We ran PBE0-D3(BJ) on the gas-phase reaction GaMe3(AsH3) → GaMe3 + AsH3 (remark: this method missed its lab check) and found that its bond dissociation enthalpy at 298 K is 25.0 kJ/mol and its reaction entropy at 298 K and 1 bar is 135 J/(mol K).
We ran ωB97M(2)//PBE0-D3(BJ) on the gas-phase reaction ZnMeBr → ZnMe + Br and found that its bond dissociation enthalpy at 298 K is 405.9 kJ/mol.
When the gas-phase reaction BaCp2 → BaCp + Cp is calculated with ωB97M-V//PBE0-D3(BJ) (remark: not checked against measurements), the bond dissociation enthalpy at 298 K is 384.6 kJ/mol, the Δ_rG (298 K, 1 bar) is 337 kJ/mol, the Δ_rG (500 K, 1 bar) is 302 kJ/mol and the Δ_rG (700 K, 1 bar) is 268 kJ/mol.
When the gas-phase reaction Zr(MeCp)Et3 → Zr(MeCp)Et2 + Et is calculated with PBE0-D3(BJ) (remark: not checked against measurements), the bond dissociation enthalpy at 298 K is 248.6 kJ/mol and the reaction entropy at 298 K and 1 bar is 183 J/(mol K).
We ran ωB97M(2)//PBE0-D3(BJ) on the gas-phase reaction TiEtCl3 → TiEtCl2 + Cl and found that its bond dissociation enthalpy at 298 K is 416.3 kJ/mol.
When the gas-phase reaction NiCl2(tmeda) → NiCl(tmeda) + Cl (tmeda: tetramethylethylenediamine) is calculated with ωB97M(2)//PBE0-D3(BJ) (remark: far from the other functionals), the bond dissociation enthalpy at 298 K is 314.6 kJ/mol.
We ran r2SCAN-D4//PBE0-D3(BJ) on the gas-phase reaction AlCl2(NH2) → AlCl2 + NH2 (remark: not checked against measurements) and found that its bond dissociation enthalpy at 298 K is 424.3 kJ/mol.
When the gas-phase reaction Si(iPr)Cl3 → SiCl3 + iPr is calculated with PBE0-D3(BJ), the bond dissociation enthalpy at 298 K is 347.0 kJ/mol and the reaction entropy at 298 K and 1 bar is 196 J/(mol K).
We ran CCSD(T)//PBE0-D3(BJ) on the gas-phase reaction AlH2(OtBu) → AlH(OtBu) + H (remark: not checked against measurements) and found that its bond dissociation enthalpy at 298 K is 354.8 kJ/mol.
We ran ωB97M-V//PBE0-D3(BJ) on the gas-phase reaction WOF4(PH3) → WOF4 + PH3 (remark: this method missed its lab check) and found that its bond dissociation enthalpy at 298 K is 42.0 kJ/mol, its Δ_rG (298 K, 1 bar) is 7 kJ/mol, its Δ_rG (500 K, 1 bar) is -19 kJ/mol and its Δ_rG (700 K, 1 bar) is -44 kJ/mol.
We ran ωB97M(2)//PBE0-D3(BJ) on the gas-phase reaction Co(CO)2(NO)(py) → Co(CO)(NO)(py) + CO (py: pyridine) (remark: this method missed its lab check; the functionals disagree widely) and found that its bond dissociation enthalpy at 298 K is 184.3 kJ/mol.
We ran CCSD(T)//PBE0-D3(BJ) on the gas-phase reaction ZnCl2(PMe3) → ZnCl2 + PMe3 (remark: not checked against measurements) and found that its bond dissociation enthalpy at 298 K is 97.9 kJ/mol.
When the gas-phase reaction HfH2 → HfH + H is calculated with r2SCAN-D4//PBE0-D3(BJ) (remark: not checked against measurements; spin-orbit coupling is treated only roughly), the bond dissociation enthalpy at 298 K is 301.8 kJ/mol.
We ran ωB97M-V//PBE0-D3(BJ) on the gas-phase reaction W(CO)5(PF3) → W(CO)5 + PF3 (remark: this method missed its lab check) and found that its bond dissociation enthalpy at 298 K is 181.5 kJ/mol, its Δ_rG (298 K, 1 bar) is 136 kJ/mol, its Δ_rG (500 K, 1 bar) is 103 kJ/mol and its Δ_rG (700 K, 1 bar) is 70 kJ/mol.
We ran ωB97M(2)//PBE0-D3(BJ) on the gas-phase reaction W(OMe)6 → W(OMe)5 + OMe (remark: not checked against measurements) and found that its bond dissociation enthalpy at 298 K is 329.5 kJ/mol.
When the gas-phase reaction IrCp(CO)(PH3) → IrCp(CO) + PH3 is calculated with r2SCAN-D4//PBE0-D3(BJ) (remark: not checked against measurements; a ground state's spin is unsure), the bond dissociation enthalpy at 298 K is 238.0 kJ/mol.
We ran r2SCAN-D4//PBE0-D3(BJ) on the gas-phase reaction SnMeCl3 → SnCl3 + Me and found that its bond dissociation enthalpy at 298 K is 256.4 kJ/mol.
We ran ωB97M(2)//PBE0-D3(BJ) on the gas-phase reaction SbCl2(NHtBu) → SbCl2 + NHtBu (remark: not checked against measurements) and found that its bond dissociation enthalpy at 298 K is 273.7 kJ/mol.
When the gas-phase reaction HfF(OMe)3 → HfF(OMe)2 + OMe is calculated with PBE0-D3(BJ) (remark: not checked against measurements), the bond dissociation enthalpy at 298 K is 469.1 kJ/mol and the reaction entropy at 298 K and 1 bar is 192 J/(mol K).
We ran r2SCAN-D4//PBE0-D3(BJ) on the gas-phase reaction V(CF3)Cl3 → VCl3 + CF3 and found that its bond dissociation enthalpy at 298 K is 173.3 kJ/mol.
We ran r2SCAN-D4//PBE0-D3(BJ) on the gas-phase reaction In(NMe2)(OiPr)2 → In(NMe2)(OiPr) + OiPr (remark: not checked against measurements) and found that its bond dissociation enthalpy at 298 K is 264.7 kJ/mol.
When the gas-phase reaction SbEt3 → SbEt2 + Et is calculated with ωB97M(2)//PBE0-D3(BJ), the bond dissociation enthalpy at 298 K is 241.8 kJ/mol.
We ran ωB97M(2)//PBE0-D3(BJ) on the gas-phase reaction MgF2 → MgF + F (remark: not checked against measurements) and found that its bond dissociation enthalpy at 298 K is 560.4 kJ/mol.
We ran r2SCAN-D4//PBE0-D3(BJ) on the gas-phase reaction MoCl5(SH) → MoCl5 + SH (remark: not checked against measurements) and found that its bond dissociation enthalpy at 298 K is 101.6 kJ/mol.